DFT results

## gas-phase abstraction Ir(MeCp)(cod) + H → Ir(cyclo[C(CH2)CHCHCHCH])(cod) + H2, cod: 1,5-cyclooctadiene
transition-state theory with Eckart tunneling on PBE0-D3(BJ)//ωB97X-D3(BJ) results
remark: not checked against measurements
log₁₀ of the second-order rate constant (cm³ molecule⁻¹ s⁻¹) in the infinite-pressure limit at 100 °C: -13.0
log₁₀ of the second-order rate constant (cm³ molecule⁻¹ s⁻¹) in the infinite-pressure limit at 200 °C: -12.6
log₁₀ of the second-order rate constant (cm³ molecule⁻¹ s⁻¹) in the infinite-pressure limit at 300 °C: -12.4
log₁₀ of the second-order rate constant (cm³ molecule⁻¹ s⁻¹) in the infinite-pressure limit at 400 °C: -12.1

## MFM capacitor at V = 0 (film: Pca21 Hf$_{0.5}$Zr$_{0.5}$O$_{2}$ (001), both electrodes: Mo (110)), 8 cation planes thick, ordered alloy, bcc Mo strained to fit the film, abrupt single-domain model, polarization counted from cubic fluorite, polarized from bottom to top, with one O vacancy between cation planes 7 and 8 from the bottom, on a site that is fourfold in the bulk, one per 79 Å², neutral cell
PBEsol on r2SCAN+rVV10 geometries results
remark: not checked against measurements
vacancy creation energy referred to O$_{2}$ at 0 K, with no correction: 5.52 eV